Calculations on the neutral oxygen interstitial (O_i) in Mg6RhAg2 in P-3m1 (36-atom cell) with TM yield a DOS within ~0.4 eV of EF of 0.361 states/eV per atom.